First-principles data

* CH3C(O)CC(CH2)O/Ir(211) adsorption system: rev-vdW-DF2 d_min(C–Ir), adsorbate C to surface Ir 2.05 angstrom, d_min(O–Ir), adsorbate O to surface Ir 2.08 angstrom, maximum C–C bond distance in the adsorbate 1.50 angstrom, C–O bond length in the adsorbate 1.28 angstrom
* CCHCHC on Al/Ir-terminated IrAl(110): rev-vdW-DF2 d_min(C–Ir), adsorbate C to surface Ir 2.06 angstrom, d_min(C–Al), adsorbate C to surface Al 2.12 angstrom, maximum C–C bond distance in the adsorbate 1.44 angstrom, C–H bond length in the adsorbate 1.10 angstrom
* SiH2CH2CHCH2 adsorbed on Si-terminated IrSi(011) (axes b < a < c): rev-vdW-DF2 d_min(C–Ir), adsorbate C to surface Ir 2.19 angstrom, d_min(C–Si), adsorbate C to surface Si 1.90 angstrom, d_min(Si–Ir), adsorbate Si to surface Ir 2.36 angstrom, d_min(H–Ir), adsorbate H to surface Ir 1.73 angstrom, d(C–C) in the adsorbate 1.53 angstrom, C–Si bond length in the adsorbate 1.90 angstrom